crystal & case & method & remark & K$_{VRH}$ [GPa] & arithmetic mean of the Voigt and Reuss shear moduli [GPa] \\
\hline
polar orthorhombic (Pca2_1) ZrO$_{2}$, Mg on 3.12% of cation sites, compensating O vacancies on 1.56% of O sites, uncompensated O vacancies on 1.56% of O sites & zero pressure, one Zr$_{31}$MgO$_{62}$ SQS & DFT (PBEsol) & not checked against measurements & 199 & 94 \\
lanthanum–titanium co-doped tetragonal Hf$_{0.5}$Zr$_{0.5}$O$_{2}$ (P42/nmc), on 12.5% and 6.25% of cation sites respectively, with 3.12% of O sites vacant as compensation & zero pressure, one Hf$_{13}$Zr$_{13}$La$_{4}$Ti$_{2}$O$_{62}$ SQS & r2SCAN+rVV10 & not checked against measurements; the tetragonal cell is distorted, and is tetragonal only on average & 194 & 76 \\
polar orthorhombic (Pca21) ZrO2 with Al on 6.25% of the cation sites and compensating vacancies on 1.56% of the O sites, with the dopants filling adjacent cation planes in turn, normal to the polar phase's c axis & stress-free, Zr30Al2O63 cell & r2SCAN meta-GGA & not checked against measurements & 180 & 89 \\
cation-codoped polar orthorhombic HfO$_{2}$ containing Y (12.5% of cation sites) and W (6.25% of cation sites) & zero pressure, one Hf$_{26}$Y$_{4}$W$_{2}$O$_{64}$ SQS & HSE06 hybrid DFT & not checked against measurements & 182 & 99 \\
polar Pca2₁ phase of HfO$_{2}$ with 3.12 cat.% Y and F on 1.56% of anion sites & zero pressure, one Hf$_{31}$YO$_{63}$F SQS & DFT-LDA & not checked against measurements & 236 & 118 \\
cation-codoped polar orthorhombic HfO$_{2}$ containing Ba (6.25% of cation sites) and Nb (12.5% of cation sites) & zero pressure, one Hf$_{26}$Nb$_{4}$Ba$_{2}$O$_{64}$ SQS & r2SCAN+rVV10 & not checked against measurements & 191 & 100 \\
polar orthorhombic HfO$_{2}$ (No. 29) with La on 12.5% of cation sites, filling adjacent cation planes perpendicular to the b axis one after another, and compensating vacancies on 3.12% of O sites & Hf$_{28}$La$_{4}$O$_{62}$ periodic cell, no epitaxial constraint, relaxed lattice & r2SCAN+rVV10 & not checked against measurements & 199 & 96 \\
Pca2₁ Hf$_{0.25}$Zr$_{0.75}$O$_{2}$ with 12.5% Sc on cation sites, compensated by vacancies on 3.12% of O sites & zero pressure, one Zr$_{21}$Hf$_{7}$Sc$_{4}$O$_{62}$ SQS & r2SCAN+rVV10 & not checked against measurements & 202 & 84 \\
polar orthorhombic (Pca21) HfO2 with Mg on 3.12% of the cation sites and Ta on 6.25% of the cation sites & stress-free, one quasi-random Hf29Ta2MgO64 cell & r2SCAN meta-GGA & not checked against measurements & 213 & 115 \\